Computed values

## Be1 Fe1 O8 Si2 Zn2 (R3)
r2SCAN+U results
average linear thermal expansion coefficient at 300 K from r2SCAN+U in the full quasi-harmonic approximation: 1.8 ×10⁻⁶ K⁻¹
absolute ratio of negative- to positive-Grüneisen mode contributions to thermal expansion at 300 K, calculated with r²SCAN+U: 44 %
adiabatic-to-isothermal elastic relaxation strength at 300 K calculated with r2SCAN+U: 0.46 parts per thousand

## Li5V3O8 (C2/m)
r2SCAN+U results
average linear thermal expansion coefficient at 300 K from r2SCAN+U in the full quasi-harmonic approximation: 16.3 ×10⁻⁶ K⁻¹
absolute ratio of negative- to positive-Grüneisen mode contributions to thermal expansion at 300 K, calculated with r²SCAN+U: 1 %
mismatch between 17 × 10⁻⁶/K and the mean linear thermal expansion at 300 K by r2SCAN+U: 1.8 10⁻⁶/K

## Al1 B1 O5 Ti1 (P21/c)
r2SCAN+U results
average linear thermal expansion coefficient at 300 K from r2SCAN+U in the full quasi-harmonic approximation: 4.9 ×10⁻⁶ K⁻¹
absolute ratio of negative- to positive-Grüneisen mode contributions to thermal expansion at 300 K, calculated with r²SCAN+U: 0.00 %

## Mn1 O4 Ti1 (Cmmm)
r2SCAN+U results
average linear thermal expansion coefficient at 300 K from r2SCAN+U in the full quasi-harmonic approximation: 5.9 ×10⁻⁶ K⁻¹
absolute ratio of negative- to positive-Grüneisen mode contributions to thermal expansion at 300 K, calculated with r²SCAN+U: 2 %
lattice heat conductivity per unit linear thermal expansivity λ_lat/α (r2SCAN+U, 300 K): 3.92 MW/m